Within HSEsol, Mg<sub>2</sub>Se<sub>3</sub>TeZn<sub>2</sub> (No. 5) is found to have a theoretical least direct gap of 2.69 eV, a theoretical band gap with spin-orbit coupling of 2.51 eV, a density of 4.42 g/cm³ and an energy above competing phases of 52 meV/atom.

chalcopyrite BeGeP<sub>2</sub> was studied in HSE06+D3, where its theoretical least direct gap equals 1.81 eV, its density equals 3.56 g/cm³ and its energy above competing phases equals -38 meV/atom.

Within HSE, Y3TaO7 (C2221) is found to have a theoretical least direct gap of 5.43 eV and a theoretical band gap with spin-orbit coupling of 5.13 eV.

As<sub>4</sub>Ga<sub>2</sub>MgPb (No. 121) was studied in HSE, where its theoretical least direct gap equals 0.72 eV.